First-principles data

| formula | symmetry | system | theory | z(O) − z(highest film atom) [Å] | smallest O adatom–Pt nearest-neighbour separation [Å] |
|---|---|---|---|---|---|
| platinum | Fm$\bar{3}$m | freestanding 1.13 nm (111) film, 5 layers of atoms, upper face decorated with ordered oxygen adatoms at an areal density of 7.5 nm⁻² | DFT (PBEsol) | 1.12 | 2.01 |